DFT results

r2SCAN ΔSCF gives an O atom (neighbours Ga at 1.85 Å (which has 4 O), Ga at 1.85 Å (4 O), Zn at 2.01 Å (3 O); 2.92 Å from the defect) at interstitial H (charge -1; as H on metal; nearest metals Zn at 1.7 Å, In at 2.2 Å, In at 2.2 Å, Ga at 2.9 Å and In at 3.3 Å) in underdense amorphous InGaZnO$_{4}$ of density 4.75 g/cm³ (remark: not checked against measurements; a learned potential made the glass; usually not the lowest form at this charge; includes a lasting rearrangement of the glass; without the cell's charged background, about 0.2 eV higher per unit of positive charge) an O 1s chemical shift in binding energy, referenced to the average of all O sites in the defect-free film of -0.08 eV.